Ga2AlAsSb2 (Imm2), (100) surface, 4.3 Å thick | HSE06@PBE | E_vac − E_CBM 3.9 eV
orthorhombic perovskite RbNbO3, neutral rubidium vacancy, calculated in a cell of 30 atoms | r2SCAN | average outward movement of the atoms coordinating the defect site 0.007 Å | greatest distance moved by any host atom 0.089 Å
VReSeS3, nanosheet | LDA | formation enthalpy -0.9 eV atom⁻¹
low quartz (SiO2), neutral oxygen vacancy, in the oxygen-rich limit, using a cell of 27 atoms | PBEsol | formation energy 5.4 eV
In4SnS8 (R3m), P substituting for S (next to 2 In and 1 Sn), 1 in 16 | PBEsol | total spin moment per cell 1.074 μB | maximum spin magnetic moment on a single atom 0.241 μB
GeSi3 (P21/m), neutral Si interstitial, 32-atom cell, Ge-rich | PBE | formation energy 3.1 eV
TiSi (Cmmm), neutral silicon-on-titanium antisite, in the silicon-rich limit, using a cell of 32 atoms | LDA (remark: doubtful: it includes the strain energy of another functional's geometry) | formation energy 0.2 eV
Sn3Si2 (R-3m), neutral silicon vacancy (next to 4 Sn), in the tin-rich limit, using a cell of 30 atoms | PBE | formation energy 0.7 eV
Ni4GeSi (Pmn2_1), aluminum on the silicon site, 1 of 4 replaced | PBEsol | substitution energy E_sub 0.1 eV
BaSrBi (Imm2), (100) surface, 5.1 Å film | PBEsol | E_vac − E_VBM 2.2 eV
Sr2CaPbO (P4/mmm) | PBE+D3(BJ) (remark: doubtful) | GH 38.98 GPa | E_Hill 92.13 GPa | VRH Poisson's ratio 0.182 | longitudinal sound velocity vl (polycrystalline) 4.201 km/s | vt (polycrystal) 2.620 km/s | elastic-constant Debye temperature TD 291.4 K
Ta2O5 (Cmmm), (010) surface, 19.5 Å film | PBEsol | E_vac − E_CBM 4.8 eV; vs measured: Ta2O5 (phase not stated): electron affinity = 3.2 eV
Sc2InAlN4 (R-3m), neutral scandium-on-indium antisite, calculated in a cell of 32 atoms | PBEsol | average outward movement of the atoms coordinating the defect site -0.042 Å | greatest distance moved by any host atom 0.044 Å
In3Te4 (R-3m) | PBE | electronic DOS in a window of about ±0.2 eV centered on the Fermi energy 0.237 states/eV per atom
CoZrP2 (P4/nmm), (100) surface, 5.4 Å thick | PBE | γ_surf 1.6 J/m2
B4 MgO | HSE06 | theoretical largest eigenvalue gap in the neighborhood of the Fermi level 5.007 eV | theoretical energy gap between occupied and unoccupied states 5.007 eV; vs measured: MgO (magnesia, Fm-3m): band gap = 7.8 eV
Sn2SSe (Pmn2_1), (100) surface, 6.2 Å thick | PBEsol | theoretical band gap 0.8 eV
HfO2 (P42/nmc), (100) surface, 8.9 Å film | PBE | E_vac − E_CBM 1.9 eV; vs measured: HfO2 (phase not stated): electron affinity = 2.5 eV
ZrTiO4 (Pmma), (100) surface, 3.9 Å film | PBE (remark: doubtful: it includes the strain energy of another functional's geometry) | γ_surf 0.6 J/m2
InH2F (P4/mmm), Ga substituting for In, 1 in 8 | PBE | electronic DOS in a window of about ±0.4 eV centered on the Fermi energy 0.054 states/eV per atom
ZrSnSe4, nanosheet | SCAN (remark: doubtful) | electron work function 6.1 eV
ZrTi (P-3m1), (10-10) surface, 7.9 Å film | PBEsol | electronic DOS in a window of about ±0.2 eV centered on the Fermi energy 1.484 states/eV per atom
SiGe (P3m1) | SevenNet-0 (machine-learned potential) | volume 22 Å³/atom
SnSb2Se2Te2 (R-3m), Bi substituting for Sn, 1 in 4 | LAK | electronic DOS in a window of about ±0.4 eV centered on the Fermi energy 0.407 states/eV per atom